shorted MIM capacitor with a wurtzite AlN(0001) dielectric and Pt(111) electrodes, 8 cation planes thick, fcc Pt strained to fit the film, abrupt single-domain model, with 1 N removed and 1 O added for each outermost cation at its top interface, polarized away from the top interface | LDA on r²SCAN+rVV10 geometries (remark: not checked against measurements; an electrode reconstructed) | out-of-plane internal field E_int in the film (positive if parallel to the polarization) 3.4 MV/cm
(001)-oriented polar orthorhombic Hf0.5Zr0.5O2 (space group Pca2_1) between short-circuited (110)-oriented tungsten electrodes, 10-cation-layer monodomain ordered-alloy film, abrupt interfaces, body-centered cubic tungsten strained to match, cubic fluorite as the polarization reference | TASK on r²SCAN+rVV10 geometries (remark: not checked against measurements) | out-of-plane internal field E_int in the film (positive if parallel to the polarization) 2.3 MV/cm
(001)-oriented polar orthorhombic Hf0.5Zr0.5O2 (space group Pca2_1) between short-circuited titanium-terminated TiN(111) electrodes, 8 cation planes, ordered alloy model, TiN in the rock-salt structure strained to fit the film, abrupt interfaces with a single polar domain, P counted from cubic fluorite, top-interface first electrode plane with its metal swapped for Ru, polarized away from the top interface | PBEsol on r²SCAN+rVV10 geometries (remark: not checked against measurements; the film became distorted at an interface) | out-of-plane internal field E_int in the film (positive if parallel to the polarization) -4.9 MV/cm
hexagonal wurtzite Al0.67Sc0.33N(0001) slab between the Ti-terminated (111) surfaces of two TiN electrodes shorted together, 8 cation planes thick, ordered alloy with zigzag chains of the minority cation, rock-salt TiN strained to the film, abrupt single-domain model, Ta replacing the metal in the electrode's first plane at the top interface, P pointing away from the top interface | PBEsol on r²SCAN+rVV10 geometries (remark: not checked against measurements; the electrode is strained by up to 5.6%; an electrode reconstructed) | out-of-plane internal field E_int in the film (positive if parallel to the polarization) 5.3 MV/cm
shorted capacitor of tetragonal (P4mm) PbTiO3 (001) on SrO-ended SrRuO3(001) and under Pt(001), 17-cation-plane film with TiO2 terminations, cubic-perovskite SrRuO3 and fcc Pt matched to the film in-plane lattice, sharp interfaces, single domain, P pointing toward the bottom interface | PBEsol on r²SCAN+rVV10 geometries (remark: not checked against measurements; carriers spilled into the film in r2SCAN+rVV10, so barriers and fields reflect a pinned band edge, not the interface) | out-of-plane internal field E_int in the film (positive if parallel to the polarization) -2.7 MV/cm
(001)-oriented polar orthorhombic Hf0.5Zr0.5O2 (space group Pca2_1) between short-circuited (111)-oriented platinum electrodes, single-domain ordered-alloy film of 8 cation layers, abrupt interfaces, fcc-Pt coherently strained to the film, cubic fluorite as the polarization reference | PBEsol in Quantum ESPRESSO on r²SCAN+rVV10 geometries (remark: not checked against measurements; the electrode is strained by up to 5.7%; an electrode reconstructed) | out-of-plane internal field E_int in the film (positive if parallel to the polarization) 2.3 MV/cm
(111)-oriented polar orthorhombic Hf0.5Zr0.5O2 (space group Pca2_1) between short-circuited (0001)-oriented ruthenium electrodes, 6 cation planes thick, ordered alloy, hcp Ru strained to fit the film, abrupt single-domain model, polarization counted from cubic fluorite, with In in place of all the outermost cations and 1/2 O removed for each outermost cation at its top interface, polarized toward the top interface | RPBE on r²SCAN+rVV10 geometries (remark: not checked against measurements) | out-of-plane internal field E_int in the film (positive if parallel to the polarization) 6.6 MV/cm
(001)-oriented polar orthorhombic Hf0.5Zr0.5O2 (space group Pca2_1) between short-circuited (110)-oriented molybdenum electrodes, 8-cation-plane ordered alloy film, Mo (bcc) strained to match, abrupt contacts, down-polarized single-domain state, P vs. cubic fluorite, top contact with 1/2 added N per terminal cation | PBEsol on r²SCAN+rVV10 geometries (remark: not checked against measurements) | out-of-plane internal field E_int in the film (positive if parallel to the polarization) 0.9 MV/cm
(001)-oriented polar orthorhombic ZrO2 (space group Pca2_1) between short-circuited (110)-oriented molybdenum electrodes, 8 cation planes thick, bcc Mo strained to fit the film, abrupt single-domain model, polarization counted from cubic fluorite, with 1/2 O added for each outermost cation at its top interface, polarized toward the top interface | PBEsol on r²SCAN+rVV10 geometries (remark: not checked against measurements) | out-of-plane internal field E_int in the film (positive if parallel to the polarization) -0.1 MV/cm
shorted MIM capacitor with a wurtzite Al0.67Sc0.33N(0001) dielectric and Pt(111) electrodes, t = 8 cation planes, chain-ordered alloy with zigzag chains of the less abundant cation, fcc Pt lattice-matched to the film by strain, abrupt single-domain model, 1 ML Al replacing the outermost electrode plane at the top interface, P toward the top interface | TASK on r²SCAN+rVV10 geometries (remark: not checked against measurements; an electrode reconstructed) | out-of-plane internal field E_int in the film (positive if parallel to the polarization) -2.7 MV/cm